Computed values

TaV5N10 [Cm] was studied in DFT-r2SCAN, where its mean distance from Ta to its 6 nearest neighbours equals 2.057 Å and its mean distance from V to its 6 nearest neighbours equals 1.985 Å.

Within r²SCAN+D4, a free-standing 2D crystal of CaFAt [#129] (1-layer-thick film) is found to have an ionization potential of 6.0 eV.

Within r²SCAN+SOC, δ-Al3Pd2 is found to have a density of states within about 0.4 eV of the Fermi level of 0.221 states/eV per atom.

Within DFT-PBEsol, the (110) surface plane of Ti5CN4 [#139] (8.4 Å slab) is found to have a work function of 3.1 eV.

AuSc3O6 [#2] was studied in DFT-r2SCAN, where its energy of formation equals -2.9 eV per atom.

Neutral Lu_{i} in WLuO4Cl [#2] (cell size N_atoms = 28) was studied in DFT-HSE06 (remark: doubtful), where its calculated widest gap near the Fermi level equals 2.686 eV and its net spin moment of the cell equals 3 μB.

Within DFT-PBEsol, Cu2ZrSSeTe [C2/m] is found to have a bulk modulus of 45 GPa.

The (11-20) surface plane of PdRh2Ru [#166] (4.0 Å slab) was studied in DFT-PBEsol, where its surface energy equals 2.7 J/m².

The (10-10) surface plane of barium hafnium sulfide [#167] (8.1 Å slab) was studied in DFT-PBEsol, where its ionization potential equals 6.2 eV.

Ni_{Co} (8-fold site) in Ga3Co4Ge [#123] (on 1 of 16 sublattice sites) was studied in DFT-PBEsol (remark: doubtful: the average over energy may be far from the value at the Fermi level itself, and can even change the other way), where its spin polarisation near the Fermi level equals 13.10 %.

Pd_{Mn} in L12 Pt3Mn [#221] (on 1 of 8 sublattice sites) was studied in PBEsol+DMFT, where its largest lasting moment of a d shell in the paramagnet equals 3.968 μB and its largest instantaneous moment of a d shell equals 4.070 μB.

Within DFT-r2SCAN, the (11-20) surface plane of SnMn2F6 [#162] (5.5 Å slab) is found to have a largest spin moment on one atom of 4.279 μB.